Calculated properties

r2SCAN+rVV10 predicts that a surface O atom (bonded to 2 Ga, and to Zr of the adsorbate; 1.6 Å below the adsorbate-free surface's top heavy atom) beside the adsorbed product of the step O-H* + ZrCp(NMe2)3 → O-Zr(C5H5)(NMe2)2* + HNMe2 on (010)-oriented β-Ga₂O₃ with a hydroxylated surface (terminal OH: 5.8 × 10¹⁴ cm⁻², bridging OH: 5.8 × 10¹⁴ cm⁻²) (surface coverage 0.73 nm⁻²) (remark: the product may have lower forms) has a shortest O–Ga bond length of 1.83 Å, a distance from O to its farthest bonded Ga neighbor of 1.96 Å and a substrate–adsorbate bond distance d(O–Zr) of 2.21 Å.